When Hf5HgF2 [P3m1] is calculated with r2SCAN+rVV10, the ΔHf is -1.24 eV per atom.